Simulation summary

AlGaP2 [C2/m] (at a pressure of 0.5 GPa) was studied in r2SCAN meta-GGA, where its volume equals 20.6 Å³/atom.

Within r2SCAN meta-GGA, HfSnS2Se2 [C2] (cell parameters taken from SnPtS2Se2) is found to have a density of states within about 0.2 eV of the Fermi level of 0.591 states/eV per atom.

Within LDA (VWN), Pt7Ru [Fm-3m] is found to have a density of states within about 0.2 eV of the Fermi level of 1.647 states/eV per atom.

Within vdW-DF3-opt2, HgCd3S3Se [Pm] is found to have an energy of formation of -0.54 eV/atom.

Within r2SCAN meta-GGA, In4GeS3 [I4/mmm] is found to have a lattice constant a of 5.620 Å, a lattice constant c of 11.21 Å, a density of 5.892 g/cm³, a mean distance to the nearest neighbour of 2.792 Å, a shortest distance from Ge to its first shell of neighbours of 2.774 Å and a longest distance from Ge to its first shell of neighbours of 2.810 Å.

Sr4N2HCl [R-3m] was studied in WC, where its computed smallest direct gap equals 1.889 eV.

Mn2CoGa [F-43m] was studied in PBEsol+DMFT, where its largest lasting moment of a d shell in the paramagnet equals 3.250 μB and its largest instantaneous moment of a d shell equals 3.481 μB.

ZnSbO2F [P21/m] was studied in DD-r2SCANH+SOC, where its computed band gap equals 4.97 eV.